DFT results

Si dangling bond with two Si and one O back bonds near the interface of Si(001) with a HfO<sub>2</sub>/SiO<sub>2</sub> stack, 0.5 Å into the Si from interface 4, the lower (001) face of Si against SiO2, total charge 0, reaction: among the atoms of Si-H + HF, a step that breaks Si-H, O-H and Hf-F and forms Si-F, Hf-H and H-H
functional: HSE06 + transition-state theory with a kT/h prefactor
remark: one path at one site in one model; a more direct path may be much lower; the start differs between HSE06 and r2SCAN; not checked against measurements
log10 k<sub>f</sub> (k<sub>f</sub> in s⁻¹, ZPE-corrected) at 125 °C: -24.4
log10 k<sub>f</sub> (k<sub>f</sub> in s⁻¹, ZPE-corrected) at 400 °C: -8.9

aqueous conversion of [Zr(OH)(H2O)6]³⁺ (capped octahedral, singlet) to [Zr(OH)(H2O)7]³⁺ (dodecahedral, singlet), H₂O(l) used to balance the equation
functional: ωB97M-V/SMD//B3LYP-D4 with 12 explicit outer waters and a learned potential's vibrations
remark: not checked against measurements; unsure by about 10 kJ/mol; a structure keeps a stray imaginary mode
standard Gibbs free energy change at 25 °C: 31.0 kJ mol⁻¹

gaseous TaCl4(O2CH)⁻, doublet, anion of: tetrachloro(formato)tantalum
functional: ωB97X-D3(BJ)
minimum center–ligand bond length r(Ta–Cl): 2.336 Å
longest Ta–Cl distance from the central atom to a ligand: 2.411 Å
Ta(center)–O(ligand) distance: 2.192 Å
θ<sub>min</sub>(Cl–Ta–Cl): 92 °
maximum Cl-Ta-Cl angle: 174 °
narrowest Cl–Ta–O angle: 87 °

HF + In(OH)<sub>2</sub>(NHIn(OH)<sub>2</sub>(H<sub>2</sub>O))(H<sub>2</sub>O) = In(OH)<sub>2</sub>(NH<sub>2</sub>)(H<sub>2</sub>O) + InF(OH)<sub>2</sub>(H<sub>2</sub>O) (aqueous, left to right), undissociated solutes at 1 mol L⁻¹ in pure water, no explicit solvent molecules
functional: DLPNO-CCSD(T)/CBS//B3LYP-D4 plus ωB97M-V/SMD solvation
remark: checked against only a few measurements; the continuum hydrates HF too weakly
Gibbs free energy change for the reaction at 25 °C: -46.6 kJ mol⁻¹

β-Si3N4 in P63/m, interstitial Pd
functional: DFT-HSE06
shortest Pd–N bond length, q = +2: 2.40 Å
shortest Pd–N bond length, q = +1: 2.40 Å
shortest Pd–N bond length, q = 0: 2.42 Å
shortest Pd–Si bond length, q = -2: 2.39 Å

O adatom on Mo(110) precovered with 7.1 N atoms per nm², 1.12 nm² surface supercell
functional: RPBE//rev-vdW-DF2
remark: the same calculation in rev-vdW-DF2 missed its lab check on clean surfaces; the layer rearranges into a higher form than its reference, and a lower one may exist
formation energy relative to H<sub>2</sub>O(g) and H<sub>2</sub>(g): -0.88 eV
adsorption energy penalty vs. the clean surface (positive = weaker binding): 0.52 eV

a single H adatom on monolayer MoS2
functional: transition-state theory on PBEsol with r2SCAN+rVV10's prefactor
remark: the same calculation in r2SCAN+rVV10 missed its lab check on barriers
per-path rate constant for hopping in the lowest-barrier direction at 25 °C: 7.3e+10 s⁻¹
per-path rate constant for hopping in the lowest-barrier direction at 100 °C: 2.1e+11 s⁻¹
per-path rate constant for hopping in the lowest-barrier direction at 250 °C: 7.7e+11 s⁻¹
per-path rate constant for hopping in the lowest-barrier direction at 400 °C: 1.6e+12 s⁻¹

porous organosilicate glass (SiCOH) with a CH3:Si ratio of 2:3 (Si<sub>27</sub>C<sub>18</sub>O<sub>45</sub>H<sub>54</sub> model), one He atom, at the bottleneck of one simulation cell, centered 3.19 Å from the nearest atom of the unperturbed glass, shortest guest–host contact He···H 3.22 Å
functional: r2SCAN+rVV10
remark: the glass is a bond-switching model
hop length: 2.5 Å
max net atomic shift over the hop (glass atoms only): 0.0 Å
activation energy for that single hop out of the shallower well (coarser computational settings): 0.00 eV
single-jump E<sub>a</sub> from the more stable side (coarser settings): 0.01 eV

elementary step CHC* + O* → C2* + OH* on Ru(10-11)
functional: optB88-vdW//rev-vdW-DF2
remark: the same calculation in rev-vdW-DF2 missed its lab check
energy barrier measured from the isolated adsorbed reactants: 1.55 eV

the reaction CHC* + O* → C2* + OH* on W(110)
functional: optB88-vdW//rev-vdW-DF2
remark: not checked against measurements
Δ<sub>r</sub>E for separately adsorbed species: 1.14 eV

interstitial hydrogen near the interface between amorphous Al<sub>2</sub>O<sub>3</sub> and the underlying amorphous InGaZn<sub>4</sub>O<sub>7</sub>, 1.2 Å from interface 1 in a-InGaZn<sub>4</sub>O<sub>7</sub>, bonded to 1 O for q = +1 and to 1 In for q = -1
functional: DFT-r2SCAN
remark: one site in one model; shallow levels aren't counted; its depth differs with its charge
stable defect charge from VBM to CBM of amorphous InGaZn<sub>4</sub>O<sub>7</sub>: 1 e

gaseous Mo(allyl)3, name: tris(allyl)molybdenum
functional: r2SCAN-D4//ωB97X-D3(BJ)
remark: not checked against measurements; a ground state's spin is unsure
AIE: 6.33 eV

fcc Cu(111)/CsCl-type OsAl(110) interface, bottom layer named first, 12:5 surface-cell coincidence, residual strain ≤ 1.7%, close-packed rows at 5° to those of the preceding crystal
functional: r2SCAN + Landauer transport
remark: this method missed its lab check on sharp joins of pure metals; an idealized interface
AR: 1.07 fΩ m²
average electron reflection coefficient, incident from the bottom Cu: 52.7 %
mean reflection probability, electrons incident from upper OsAl: 60.3 %
conductance per area from the Landauer formula: 0.5271 ×10¹⁵ S/m²

gas-phase reaction TeH(NiPr2) → TeH + NiPr2
functional: a collision-limit estimate on CCSD(T)//PBE0-D3(BJ)
remark: not checked against measurements; spin-orbit coupling is treated only roughly
log₁₀ of the upper-bound high-pressure-limit rate coefficient in s⁻¹ at 200 °C: 0.2
log₁₀ of the upper-bound high-pressure-limit rate coefficient in s⁻¹ at 300 °C: 3.3
log₁₀ of the upper-bound high-pressure-limit rate coefficient in s⁻¹ at 400 °C: 5.5

titanium disilicide in Cmcm, no. 63, stoichiometric composition
functional: r2SCAN + transition-state theory with r2SCAN vibrations
remark: this method missed its lab check on diffusion in compounds; leaves out a mechanism that could be faster; a lower path may exist
activation energy for net-transport (not tracer) diffusion of Ti along the a axis at 300 °C: 4.20 eV
log₁₀ of the a-axis Ti diffusivity for net mass transport (not the tracer diffusivity) in cm²/s at 100 °C: -56.1
log₁₀ of the a-axis Ti diffusivity for net mass transport (not the tracer diffusivity) in cm²/s at 300 °C: -36.3
log₁₀ of the a-axis Ti diffusivity for net mass transport (not the tracer diffusivity) in cm²/s at 400 °C: -30.8
frequency factor D<sub>0</sub> for net Ti transport along a (not the tracer value): 4 cm²/s
activation volume ΔV* of the net-transport diffusion coefficient of Ti along a (not the tracer coefficient): 1.61 atomic volumes

the reaction Al(CH3)2F* → Al(CH3)2* + F* on Rh(111)
functional: r2SCAN+rVV10//rev-vdW-DF2
remark: the same calculation in rev-vdW-DF2 missed its lab check; the slab's lower magnetic state isn't used
transition-state energy relative to the adsorbed reactant: 1.52 eV
energy of the activated complex relative to the reactant in the gas phase: -0.90 eV

zinc monosulfide in F-43m, no. 216, decohesion between adjacent (111) planes
functional: DFT-r2SCAN
remark: this method missed its lab check; may depend on the slab's thickness; leaves out plastic flow and lattice trapping
lowest mode-I Griffith critical stress intensity K<sub>G</sub> among all crack-front directions: 0.405 MPa m^0.5
maximum Griffith mode-I fracture toughness over crack-front directions: 0.411 MPa m^0.5

monoclinic HfO2 in P21/c, Ru on Hf's site, charge +2, spin 1, about C1 symmetry, nucleus: O with 1 Ru at 1.98 Å and 2 Hf at 2.11 Å, 1.98 Å from the atom with the most spin
functional: DFT-HSE06
¹⁷O A-tensor eigenvalue of smallest magnitude: 1.68 MHz
intermediate-magnitude principal value of the ¹⁷O hyperfine tensor: -2.02 MHz
¹⁷O HFC principal value A<sub>ii</sub> (greatest in magnitude): -13.5 MHz
core contribution to the ¹⁷O Fermi contact term: 2.38 MHz

amorphous SiOCN with 11% H (modelled as Si40O40N18C10H14), reaction Si-N + H2 → Si-H + H-N of one molecule with one Si-N bond, at one 1.77 Å bond picked as typical, with the attacked Si bonded to 1 O, 2 N and 1 C, and the leaving N to 3 Si at angles of 107° and 122° to the bond
functional: PBE0-D3(BJ) on r2SCAN+rVV10 geometries
remark: barely checked against measurements; the glass is a bond-switching model; probably about 0.2 eV too low, to judge by coupled cluster on molecules; the attacked bond doesn't fully break
TS energy (relative to the isolated molecule and bare glass): 2.35 eV
reaction barrier measured from the molecule's most stable state beside the bond: 1.13 eV

magnesium aluminium oxide spinel, Ba dopant on a Mg site (BaMg)
functional: DFT-HSE06
remark: a charge may not be stable; the carriers may be the host's own; the host's gap may be too narrow
trap level E<sub>t</sub> − E<sub>v</sub> (2+/+): 0.77 eV
trap depth E<sub>c</sub> − E<sub>t</sub> (2+/+): 6.42 eV

H-covered Si(001)-2×1, with its top layer of Ge, reaction H* + H* → H2(g) (recombinative desorption) at the two atoms of one dimer (Ge-H and Ge-H), 2.36 nm² cell
functional: rev-vdW-DF2//r2SCAN+rVV10
remark: not checked against measurements
ΔE<sub>rxn</sub> (separated products): 1.15 eV
reaction energy with products still adsorbed: 1.08 eV
product desorption energy: 0.07 eV

CoSi<sub>2</sub>(111) without adsorbates, its outer trilayer consisting of one Co plane between two Si planes, surface Si atom (bonded to 3 Co and 2 Si, and to Sn of the adsorbate; 0.1 Å below the adsorbate-free surface's top heavy atom) beside reacted Sn(NMe2)4 (split into C6H18N3Sn (on Co and Si) and C2H6N (on Si)), surface concentration Γ = 0.91 nm⁻²
functional: r2SCAN on r2SCAN+rVV10 geometries
remark: other products may be lower
Bader charge on Si in the ground state: 0.34 e
atoms-in-molecules (AIM) charge on Si with the core vacancy present and its charge counted: -0.57 e

Ga-Zn-O in the amorphous phase (Ga:Zn at. ratio 1:2), Ga atom (bonded to 4 O; 3.51 Å from the defect) at interstitial H (charge -1; as H on metal; nearest metals Zn at 1.6 Å, Zn at 1.7 Å, Zn at 2.9 Å, Ga at 3.0 Å and Zn at 3.2 Å)
functional: DFT-r2SCAN
remark: not checked against measurements; a learned potential made the glass; usually not the lowest form at this charge; without the cell's charged background, about 0.2 eV higher per unit of positive charge; with the core hole its sign may differ
Ga 1s BE shift (initial state only) vs. mean Ga BE of the defect-free film: 0.23 eV
change in the atom's initial-state Ga 1s binding energy on introducing the defect: 0.20 eV

4H-carborundum, Ni dopant on a Si site (NiSi), polytype: 4H, charge: 0, electron spin: 1, site: hexagonal Si, symmetry: ~Cs
functional: DD-PBE0 on HSE06 geometries
integrated spin density summed over all C sites: 0.71 electrons
integrated spin density summed over all Ni sites: 1.13 electrons
integrated spin density summed over all Si sites: 0.17 electrons